Calculated properties

Crystal	System	Functional	Result
aluminum nitride	complex of aluminum-site zirconium and aluminum-site boron (Zr_{Al}–B_{Al}), charge 0, spin 1/2, about C1 symmetry, nucleus: Al with 4 N at 1.87 to 1.94 Å, 2.89 Å from the atom with the most spin	DD-PBE0 on HSE06 geometries	aluminum-27 nuclear quadrupole coupling eQV_zz/h -4.35 MHz; spin density integrated over the atom's Voronoi cell 0.055 electrons
α-alumina	aluminum-site vanadium, charge -1, spin 3/2, about C3 symmetry, nucleus: Al with 6 O at 1.81 to 1.98 Å, 3.52 Å from the atom with the most spin, mean of 3 alike	hybrid DFT (HSE06)	aluminum-27 nuclear quadrupole coupling eQV_zz/h -3.78 MHz; quadrupolar asymmetry parameter η_Q 0.67; spin density integrated over the atom's Voronoi cell 0.002 electrons; s contribution to the site's PAW-sphere spin magnetisation 0.001 electrons; site-projected net spin of p character (PAW sphere) 0.001 electrons